Calculated properties

Calculations on the reaction Ti(NH2)CpCl3* → TiCp(NH)Cl3* + H* on N/Ti-terminated TiN(100) with optB88-vdW//rev-vdW-DF2 (remark: the same calculation in rev-vdW-DF2 missed its lab check) yield a reaction barrier measured from the adsorbed reactant of 1.38 eV.
Calculations on off-center O on Si's site in NbSi2 (P6222) with r2SCAN meta-GGA (remark: not checked against measurements) yield a formation energy above that of the most favorable O site, at the Nb-rich extreme where the formation energy of a native defect falls to zero of 0.00 eV, a formation energy above that of the most favorable O site, at the Si-rich extreme where the formation energy of a native defect falls to zero of 3.24 eV and a ΔE$_{f}$ relative to the most stable O site (midpoint chemical potentials) of 0.72 eV.